Calculated properties

| Compound | Symmetry | System | Theory | Remark | Result | experiment |
|---|---|---|---|---|---|---|
| Ba2AlTaO6 | No. 225 | - | DFT-PBE | without LO-TO splitting | highest phonon wavenumber at q = 0 (without LO–TO splitting) 751 cm^-1 | - |
| InAgO | Cmme | - | DFT-PBEsol | - | V/N 18 Å³/atom | - |
| FePtNi6 | No. 25 | +2% equibiaxial strain in (010), other strain components zero | DFT-PBEsol | - | mean nearest-neighbour (NN) spacing 2.493 Å; minimum distance from Ni to its nearest neighbors 2.464 Å; first-shell Ni bond distance (max.) 2.609 Å | - |
| Ta2CN | No. 47 | Pmmm configuration | DFT-PBE | - | DOS within ~0.4 eV of E_F 0.365 states/eV per atom | - |
| HfSnS2Se2 | - | sheet | DFT-PBE | - | formation enthalpy -0.8 eV/atom | - |
| Pb3ZrTi2O9 | No. 123 | - | DFT-PBEsol | - | V/N 13 Å³/atom | - |
| NaGaSeTe | - | two-dimensional crystal, in the InGaSeTe lattice | DFT-r2SCAN | doubtful | electron work function 4.8 eV | - |
| ordered InTe0.5Se0.25S0.25 | No. 8 | -2.25% equibiaxial strain in (100), other strain components zero | DFT-PBE | - | elastic strain energy 6.180 meV per atom; average in-plane stress (σ_xx + σ_yy)/2 (tensile > 0) -1.478 GPa | - |
| Pt2NiCu3 | No. 8 | - | SevenNet-0 (machine-learned potential) | - | formation enthalpy -0.1 eV/atom | - |
| BaTiO3 | Amm2 | +1.5% biaxial strain in the (010) plane, other dimensions held | GLLB-SC | - | calculated band gap E_g 4.2 eV | unstrained BaTiO3 (P4mm): band gap = 3.4 eV (bulk) |
| Ni7Al2Si2 | No. 187 | - | vdW-DF | doubtful: it includes the strain energy of another functional's geometry | formation enthalpy -0.4 eV/atom | - |
| ordered Hf0.5Ti0.5O2 | No. 115 | - | r2SCANh | - | calculated band gap E_g 3.7 eV | Hf0.5Ti0.5O2 (orthorhombic, Pbcn): optical gap = 3.42 eV (film, annealed, indirect allowed transition, XPS Hf:Ti 0.38:0.62, optical absorption) |
| TiSSe | - | two-dimensional crystal, in the ZrSSe lattice | DFT (LDA) | - | calculated minimum direct band gap 0.268 eV | - |
| rock-salt ScSb | No. 225 | - | DFT (LDA) | - | compression modulus 78 GPa | bulk modulus = 58 GPa |
| VSi | Pnma | - | DFT-r2SCAN | - | DOS within ~0.4 eV of E_F 0.770 states/eV per atom; relative energy E_rel (reference: Cmmm structure) -91.45 meV per atom | - |
| ordered PbSn0.5Ge0.5 | No. 115 | -3% uniaxial strain parallel to [110] | DFT (LDA) | - | V/N 32 Å³/atom | - |